Calculated properties

Q: What does PBEsol give for YLuAl6 (space group P-6m2)?
A: The average volume per atom is 19 Å³/atom.

Task: estimate the PBEsol result for Ca3BPO3 (space group P63/mmc).
Answer: average volume per atom 16 Å³/atom